{"compound": "rubidium scandium sulfide RbScS2", "space_group": "R-3m", "system": "(11-20) surface plane, 5.7 Å slab", "method": "WC", "VBM depth below vacuum [eV]": 3.76}